Sr3MgPtO6 (space group R-3c), (11-20) surface, ending in 2 Sr over 2 O by r²SCAN → specific surface energy 1.1 J m⁻²
Ga1 La3 O1 S5 (space group Pnma), (100) slab, S termination above Ga by r²SCAN → specific surface energy 0.8 J m⁻²
rocksalt LaSb, (100) slab, LaSb termination above LaSb by r²SCAN+rVV10 → specific surface energy 0.7 J m⁻²
Mg1 Mn2 Se3 (space group Immm), (101) slab, MnSe termination above MgSe by r²SCAN → specific surface energy 0.6 J m⁻²
Ti3As (space group P42/n), (110) surface, ending in Ti over Ti, TiAs, As, Ti and 2 Ti by r²SCAN → specific surface energy 1.7 J m⁻²
ordered Cd0.5Zn0.5GeAs2 (space group I-4), (100) slab, 2 As termination above CdZnGe2 by r²SCAN → specific surface energy 0.7 J m⁻²
C4 Sc1 Ta4 (space group I4/m), (110) slab, a half-occupied layer of Sc termination above TaC by r²SCAN → specific surface energy 2.6 J m⁻²
O20 Sn9 Ti1 (space group C2/m), (10-1) slab, 5 O termination above TiSn9O10 by r²SCAN → specific surface energy 1.2 J m⁻²
EuPt4In (space group F-43m), (100) surface, ending in half a plane of Eu over 2 Pt by r²SCAN → specific surface energy 1.3 J m⁻²
In4 Ir1 Pt1 Y2 (space group Amm2), (010) slab, In4 Ir1 Pt1 Y2 termination above In4 Ir1 Pt1 Y2 by r²SCAN → specific surface energy 1.3 J m⁻²
C1b MnAuSb, (100) slab, a half-occupied layer of Au termination above MnSb by r²SCAN → specific surface energy 0.7 J m⁻²
Ge1 S1 U1 (space group P4/nmm), (100) slab, Ge1 S1 U1 termination above Ge1 S1 U1 by r²SCAN → specific surface energy 1.2 J m⁻²